Computed values

hybrid DFT (HSE06) run on Ru2AgCu3 (space group No. 38), uniaxial strain ∥ [001]: +1.5% finished: DOS near EF (about ±0.2 eV) = 0.606 states/eV per atom, strain energy = 1.287 meV per atom, uniaxial stress (+ tensile, − compressive) = 2.028 GPa